Computed values

clean ruthenium (0001) surface, reaction MoCp2H2 → C10H11Mo* + H* (by C-H scission; MoCp2H2 = bis(cyclopentadienyl)dihydridomolybdenum), 1.01 nm² cell, gas at 10 Pa | transition-state theory on r2SCAN+rVV10 (remark: this method missed its lab check on sticking probabilities; crowded by its periodic images) | common logarithm of the rate coefficient for the reverse process (per second) at 250 °C 7.4 | log10 of the reaction probability at 250 °C 0.0